Simulation summary

According to RPBE, an ordered alloy with Y substituting for 1 of 16 Cu atoms in Cu in Fm-3m (neutral Cu15Y cell, space group Im-3m) has an average cell edge a reduced to the host unit cell of 3.782 Å. At the r2SCAN-D4/SMD//B3LYP-D4 level, aqueous H3PO4 attack on the In-O bond joining In(OH)2(H2O) and OGa(OH)2(H2O) in a cluster model of an In/Ga/Zn/Sn oxide like IGZO or ITO (3 additional explicit water molecules, 1 M etchant, pathway in which the metal first binds the incoming group) (remark: this method missed its lab check; the metal has fewer neighbors than in many solids, so may react far more easily than its film; the metal may hold too few waters; ωB97M-V's barriers on metals are below measured ones; forms with a further bridge, which can be much lower, were left out) shows a maximum Gibbs energy rise from the reactants or any minimum to a later transition state at 25 °C of 38.4 kJ/mol and a base-10 logarithm of the per-bond Eyring rate in s⁻¹ at 25 °C and an etchant concentration of 1 mol L⁻¹ of 6.1. At the r2SCAN on HSE06 geometries level, the Sr_Hf–Sc_Hf center in ordered Hf0.5Zr0.5O2 in Pc (polar orthorhombic phase, Hf and Zr in alternate (001) planes, charge 0, spin 1/2, about C1 symmetry, nucleus: Sr with 8 O at 2.32 to 3.12 Å, part of the defect, 2.32 Å from the atom with the most spin) (remark: a lower, rearranged state exists; the isotropic part lacks core polarization) shows an isotropic hyperfine interaction constant A_iso for ⁸⁷Sr of -24.4 MHz and a b(⁸⁷Sr) (hyperfine convention A∥ = a + 2b) of -7.66 MHz. At the HSE06 on r2SCAN+rVV10 geometries level, Hf0.5Zr0.5O2 in the polar orthorhombic (Pca2₁) phase with anion-site C (1.56%) and compensating vacancies on 1.56% of the O sites (unstressed, a single quasi-random Hf16Zr16CO62 supercell, uniform P reversal in which polar and spacer layers trade places) (remark: not checked against measurements) shows a ferroelectric switching energy barrier of 45.0 meV per formula unit. According to DFT-PBEsol, H_1 on Zn(0001) (remark: not checked against measurements) has an adsorption energy relative to the free atom (negative = bound) of -1.778 eV. According to RPBE//rev-vdW-DF2, the reaction CHCHCCHCCH* + O* → CHCCHCCHC* + OH* on Rh(100) (remark: not checked against measurements) has a surface reaction energy ΔE, each adsorbate in its own cell of -0.09 eV. According to r2SCAN+rVV10, layered hexagonal (held flat) ZnO with Si on 2.08% of the cation sites and compensating vacancies on 2.08% of the cation sites (stress-free, one quasi-random Zn46SiO48 cell) has a CN_eff(Zn) of 4.4, a mean bond length of zinc atoms of 2.019 Å, a CN_eff(Si) of 4.5, a mean bond length of silicon atoms of 1.725 Å, a CN_eff(O) of 4.2 and a mean bond length of oxygen atoms of 2.001 Å. At the DD-PBE0 on HSE06 geometries level, the F_i–B_Si center in 4H-SiC (4H polytype, charge -1, spin 1/2, on the quasi-cubic site of Si, about C1 symmetry, nucleus: Si with 4 C at 1.80 to 1.91 Å, 1.8 Å from the atom with the most spin) (remark: this charge is never the stable one; the isotropic part lacks core polarization) shows a ²⁹Si isotropic hyperfine coupling constant of -10.8 MHz and an anisotropic HF interaction constant b for ²⁹Si (defined by A∥ = a + 2b) of -2.67 MHz. At the DFT (r2SCAN) level, Fe migration by the vacancy mechanism in NiSi2 in Fm-3m (on Ni's site, paired with a vacancy of Ni) (remark: not checked against measurements; activation energies built on it missed their lab check) shows an activation energy for migration in three dimensions of 4.44 eV and a highest transition-state energy among the impurity hops, referenced to the ground-state impurity–vacancy complex of 4.44 eV. According to r2SCAN ΔSCF on HSE06 geometries, an O atom (bonded to 3 Al at 1.84 to 1.92 Å and 1 Hf at 2.53 Å; 1.3 Å into the amorphous Al2O3 from the interface) in a stack of all-amorphous HfO2-on-Al2O3 stack (remark: atoms' shifts narrowly missed their lab check; one small model of the interface) has an O 1s binding energy shift relative to the average inside the amorphous Al2O3 of 0.02 eV. According to r2SCAN with HSE06 band edges, interstitial Ag in wurtzite InN in P63mc (remark: a lower state may be missing; this method missed its lab check) has a most positive thermodynamically stable charge state of 1 e and a lowest thermodynamically stable charge state of 0.00 e. At the DD-RSH-CAM level, a bismuth-on-aluminum substitution in tetragonal Al2AsSb in #115 (ordered alloy) (remark: a further charge may be stable) shows a lowest thermodynamically stable charge state of 0.00 e.